First-principles data

GeSiO4 (No. 113) / DFT-PBE / E_form -2.1 eV/atom
HfReSi (P-62m) / PET-OMat-S (machine-learned potential) / E_form -0.8 eV/atom
IrCo2PdSi4 (No. 6) / MACE-MPA-0 (machine-learned potential) / E_form -0.6 eV/atom
Ga7InAs8 (No. 6) / DFT-PBEsol / E_form -0.3 eV/atom